First-principles data

DFT-HSE06 gives a Sn_Si-N_Si pair in diamond cubic elemental silicon (Fd-3m) (in its lowest form at each charge) a lowest principal value of the elastic dipole (positive if it expands the crystal) (charge +1, Fermi level at the valence band top) of -9.3 eV, a middle principal value of the elastic dipole (positive if it expands the crystal) (charge +1, Fermi level at the valence band top) of -9.3 eV and a highest principal value of the elastic dipole (positive if it expands the crystal) (charge +1, Fermi level at the valence band top) of -6.6 eV.

DFT-PBEsol gives a V_Zr-Sn_Zr pair in m-zirconium(IV) oxide (in the lowest form on its migration path) (remark: a rival form or path lies close; not checked against measurements) a lowest principal value of the elastic dipole (positive if it expands the crystal) (charge -4, Fermi level at the valence band top) of 5.4 eV, a middle principal value of the elastic dipole (positive if it expands the crystal) (charge -4, Fermi level at the valence band top) of 6.5 eV and a highest principal value of the elastic dipole (positive if it expands the crystal) (charge -4, Fermi level at the valence band top) of 22.4 eV.

DFT-HSE06 gives a V_Al-N_O pair in θ-aluminum(III) oxide (C2/m) (in its lowest form at each charge) (remark: the supercell may bias an open shell's anisotropy; not checked against measurements) a lowest principal value of the elastic dipole (positive if it expands the crystal) (charge 0) of -3.0 eV, a middle principal value of the elastic dipole (positive if it expands the crystal) (charge 0) of -2.9 eV and a highest principal value of the elastic dipole (positive if it expands the crystal) (charge 0) of 18.3 eV.

DFT-r2SCAN predicts that a V_Si-Te_Si pair in 4H-carborundum (in the lowest form on its migration path) (remark: not checked against measurements) has a lowest principal value of the elastic dipole (positive if it expands the crystal) (charge -2, Fermi level at the valence band top) of -5.2 eV, a middle principal value of the elastic dipole (positive if it expands the crystal) (charge -2, Fermi level at the valence band top) of 9.6 eV and a highest principal value of the elastic dipole (positive if it expands the crystal) (charge -2, Fermi level at the valence band top) of 19.7 eV.

DD-r2SCAN predicts that the point defect O_N in wurtzite gallium mononitride (in its lowest form at each charge) (remark: not checked against measurements) has a lowest principal value of the elastic dipole (positive if it expands the crystal) (charge +1, Fermi level at the valence band top) of -1.5 eV, a middle principal value of the elastic dipole (positive if it expands the crystal) (charge +1, Fermi level at the valence band top) of 1.8 eV and a highest principal value of the elastic dipole (positive if it expands the crystal) (charge +1, Fermi level at the valence band top) of 1.8 eV.

DFT-r2SCAN gives the point defect Ni_i in monoclinic hafnium(IV) oxide (P21/c) (in the lowest form on its migration path) (remark: not checked against measurements) a lowest principal value of the elastic dipole (positive if it expands the crystal) (charge 0) of 4.1 eV, a middle principal value of the elastic dipole (positive if it expands the crystal) (charge 0) of 5.6 eV and a highest principal value of the elastic dipole (positive if it expands the crystal) (charge 0) of 13.1 eV.

DFT-r2SCAN predicts that the point defect N_i in HfZrO4 (hafnium zirconate) (Pc) (an ordered alloy, in its lowest form at each charge) (remark: the same atoms are lower as another defect; not checked against measurements) has a lowest principal value of the elastic dipole (positive if it expands the crystal) (charge -3, Fermi level at the valence band top) of 6.1 eV, a middle principal value of the elastic dipole (positive if it expands the crystal) (charge -3, Fermi level at the valence band top) of 16.2 eV and a highest principal value of the elastic dipole (positive if it expands the crystal) (charge -3, Fermi level at the valence band top) of 26.3 eV.

DFT-r2SCAN gives Cr on Ga's site in beta-Ga2O3 (C2/m) (in its lowest form at each charge) (remark: the supercell may bias an open shell's anisotropy; not checked against measurements) a lowest principal value of the elastic dipole (positive if it expands the crystal) (charge +1, Fermi level at the valence band top) of -3.0 eV, a middle principal value of the elastic dipole (positive if it expands the crystal) (charge +1, Fermi level at the valence band top) of -2.0 eV and a highest principal value of the elastic dipole (positive if it expands the crystal) (charge +1, Fermi level at the valence band top) of -1.3 eV.

DFT-PBEsol gives interstitial H in α-quartz SiO2 (P3221) (in the lowest form on its migration path) (remark: not checked against measurements) a lowest principal value of the elastic dipole (positive if it expands the crystal) (charge +1, Fermi level at the valence band top) of -2.1 eV, a middle principal value of the elastic dipole (positive if it expands the crystal) (charge +1, Fermi level at the valence band top) of 0.1 eV and a highest principal value of the elastic dipole (positive if it expands the crystal) (charge +1, Fermi level at the valence band top) of 0.6 eV.

DFT-HSE06 gives the point defect Ga_Al in wurtzite aluminium nitride (P63mc) (in its lowest form at each charge) (remark: not checked against measurements) a lowest principal value of the elastic dipole (positive if it expands the crystal) (charge 0) of 2.3 eV, a middle principal value of the elastic dipole (positive if it expands the crystal) (charge 0) of 2.3 eV and a highest principal value of the elastic dipole (positive if it expands the crystal) (charge 0) of 3.2 eV.

DFT-r2SCAN gives Li on Zn's site next to interstitial F in InGaZnO4 (P2/m) (with its cations ordered, in its lowest form at each charge) (remark: the supercell may bias an open shell's anisotropy; not checked against measurements) a lowest principal value of the elastic dipole (positive if it expands the crystal) (charge -1, Fermi level at the valence band top) of 0.1 eV, a middle principal value of the elastic dipole (positive if it expands the crystal) (charge -1, Fermi level at the valence band top) of 10.5 eV and a highest principal value of the elastic dipole (positive if it expands the crystal) (charge -1, Fermi level at the valence band top) of 12.0 eV.